First-principles data

transition-state theory on PBEsol gives an isolated Nb adatom at the B-type step (triangular microfacet) on Ti(0001) (remark: the same calculation in r2SCAN+rVV10 missed its lab check on barriers; the adatom is metastable, as it's lower once it enters or rearranges the surface; the prefactor is assumed, and may be tenfold off; only a scale, as the barrier is under 3 kT) a rate per path of descending the step by exchange (400 °C) of 2.4e+11 s⁻¹.
r2SCAN gives a Si–vacancy defect pair (Si_In–V_In) in zinc-blende indium monophosphide (net charge -2 e) (remark: such values missed their lab check, which had only other elements; one k-point can split like atoms by about 0.3 eV) an initial-state P 2p binding-energy shift from the perfect crystal (one atom 4.2 Å from the defect's centre) of 0.05 eV, an initial-state In 3d binding-energy shift from the perfect crystal (mean over 4 atoms 5.4 Å from the defect's centre) of -0.65 eV and an initial-state In 3d binding-energy shift from the perfect crystal (one atom 6.1 Å from the defect's centre) of -0.63 eV.
r2SCAN+rVV10 gives the reaction Cl* + H* → HCl(g) (recombinative desorption) at two top atoms that face each other across a trough (Si-Cl and Ge-H) on otherwise H-passivated Si(110) surface (1.25 nm² surface cell) (remark: this method missed its lab check on barriers) an activation barrier of 2.68 eV, a reverse barrier (from the adsorbed products) of 0.06 eV and an overall barrier (largest rise from any state to a later one, desorption included) of 2.84 eV.
ωB97X-D3(BJ) predicts that the reactant complex of the gas-phase abstraction Cu(iPr-amd) + O → Cu(CH3CH(CH2)NC(CH3)NCH(CH3)CH3) + OH (triplet; iPr-amd: N,N'-diisopropylacetamidinate) has an entropy at 298 K and 1 bar relative to the separated reactants of -110.9 J/(mol K), a Cu-O distance (additional bond between the two reactants) of 1.76 Å, a Cu-O Mayer bond order (additional bond between the two reactants) of 1.12, a total Hirshfeld charge on the first reactant's atoms of 0.36 e and a net spin population on the first reactant's atoms of 0.86.